Simulation summary

manganese at the Σ5 (001) twist grain boundary in face-centered cubic rhodium, lowest-energy site, one solute atom per 0.72 nm²; r2SCAN; nearest Rh neighbour distance from the Mn solute: 2.74 angstrom; net atomic charge of the Mn solute (Bader): 0.92 e; Hirshfeld magnetic moment of the manganese solute: 3.95 Bohr magnetons; Mn solute Voronoi volume: 15.4 Å^3